Q: What does r²SCAN give for ordered In0.25Ga0.75N (space group P-43m)?
A: The cell volume per atom is 12.3 Å³ per atom.

Task: estimate the LDA result for Y4Si3 (space group I-43d) (compare: mixture).
Answer: volume in the local-density approximation 22.72 Å³ per atom and LDA-calculated formation enthalpy ΔHf at 0 K -0.797 eV/atom

Q: What does r²SCAN give for Sc3CO2 (space group Immm)?
A: The elongation ratio of the Wulff shape is 1.01, the degree of flatness of the equilibrium particle shape is 1.075, the Wulff-averaged surface energy is 1.37 J/m^2, the formation energy of a 5 nm nanoparticle is -2.416 eV/atom and the Wulff crystal sphericity is 0.83.

Q: What does r²SCAN give for La3Pt4Al4 (space group Immm)?
A: The net spin moment is 0.00 Bohr magnetons per atom.

Task: estimate the r²SCAN result for NbMnP (210) (space group Pnma).
Answer: molecular NH3 adsorption energy (DFT, r2SCAN) -1.18 eV

Q: What does HSE give for NiBe3Cd4Sn8P16 (space group I-4)?
A: The computed band-gap energy is 1.05 eV.

Q: What does r²SCAN give for Ti2Ni21B6 (space group Fm-3m)?
A: The cell volume per atom is 9.7 Å³ per atom.

Q: What does RPBE give for La2Rh4Sb3 (111) (space group Cmce)?
A: The ΔE_O (RPBE) is -1.46 eV, the ΔE_N (RPBE) is 0.28 eV and the RPBE adsorption energy difference E_ads(N) − E_ads(O) is 1.742 eV.

Task: estimate the r²SCAN result for the (0001) surface of La2O (space group R-3m) (remark: on (0001), with the saddle 0.34 eV below the gas).
Answer: NH3 dissociation barrier starting from the gas-phase molecule at the r2SCAN level 0.00 eV

Q: What does r2SCAN, against HSE06's band edges give for interstitial Se (Se_i) in La4Bi2O9 (space group P1)?
A: The donor level below the CBM is 2.27 eV, the acceptor ionization energy is 1.69 eV and the min(ET − EV, EC − ET) for the deepest defect level is 1.69 eV.

Task: estimate the LDA result for Zr2NiGe2 (space group C2/m).
Answer: crystallographic density Dx 7.98 g/cm3 and DOS at the Fermi level 0.61 per eV per atom

Q: What does GGA-PBEsol give for Zr3C (space group R-3m)?
A: The cell volume per atom is 18.2 Å³ per atom.

Q: What does r²SCAN give for Ga4SiS4 (space group Pa-3)?
A: The E_form is -0.66 eV/atom.

Q: What does HSE06 (on a learned potential's structures, which DFT didn't relax again where its forces were small, with any size correction from that potential's own relaxations, and in HSE06's lattice) give for ThSiO4 (space group P21/c)?
A: The Em (Cu_i, lowest-barrier path, HSE06) is 1.94 eV.

Task: estimate the r²SCAN result for Ir3Cu (space group R-3m).
Answer: rms group velocity of electrons at the Fermi energy 6.67 10⁵ m/s, a-axis plasma frequency 8.25 eV, unscreened plasma frequency along b 8.25 eV and ωp (E ∥ c) 6.14 eV

Q: What does r²SCAN give for the (110) surface of Ti5Se4 (space group I4/m)?
A: The surface energy is 0.49 J/m^2.

Q: What does r²SCAN give for the (111) surface of Cu6TaNbS8 (space group P-4m2)?
A: The surface energy is 0.65 J/m^2.

Task: estimate the RPBE result for Pd8Ge (301) (space group I4/mmm).
Answer: ΔE_H (RPBE) -0.38 eV

Task: estimate the r²SCAN result for CsHg2Br5 (space group P21/m).
Answer: K0 10 GPa

Q: What does r2SCANh give for Ag16Ga7SbB8S32 (space group I-4)?
A: The cell volume per atom is 19.1 Å³ per atom.

Q: What does r²SCAN give for Pd3Hg (space group I4/mmm)?
A: The E_form is -0.17 eV/atom.

Task: estimate the r²SCAN result for Ti2Ta3Mo4 (space group P-3m1).
Answer: crystallographic density Dx 11.45 g/cm3, ΔE vs. competing phases 46 meV/atom, crystal binding energy relative to isolated atoms 6.31 eV/atom and DOS at the Fermi level 1.04 per eV per atom

Task: estimate the r2SCAN+rVV10 with the RPA's correction result for a neutral vacant O site (Va_O) in powellite (CaMoO4).
Answer: RPA-corrected E_vac (most electronegative element) 5.18 eV

Q: What does r²SCAN give for Ca7Ce8Re8MnH48 (space group F-43m)?
A: The E_form is -0.57 eV/atom.